Calculated properties

Crystal & Symmetry & System & Theory & Remark & Calculated bandgap energy [eV] & lab value \\
\hline
D019 MoIr$_3$ & - & - & HSEsol & - & 0.00 & - \\
GaAl2BN4 & R3m & - & optB86b-vdW & - & 2.71 & - \\
orthorhombic NbIr & Cmmm, No. 65 & - & hybrid DFT (HSE06) & - & 0.00 & NbIr (phase not stated): band gap = 0 eV (a metal, no gap) \\
orthorhombic Al$_2$Ga$_2$P$_2$AsSb & Pmm2, No. 25 & - & hybrid DFT (HSE06) & - & 1.23 & - \\
hexagonal Sb2Te & P-3m1 & +3% biaxial strain in the (0001) plane, other dimensions held & HISS+SOC & doubtful & 0.30 & - \\
tetragonal Co$_2$CrS$_4$ & P$\bar{4}$2m, No. 111 & - & rVV10+SOC & - & 0.00 & - \\
WPt2 & Immm & at 8 GPa & rev-vdW-DF2 & - & 0.00 & - \\
tetragonal CdSiP$_2$ & I$\bar{4}$2d, No. 122 & (100) in-plane biaxial strain of -1% & r2SCAN0 & - & 2.72 & unstrained CdSiP2 (chalcopyrite, I-42d): band gap = 2.1 eV (300 K) \\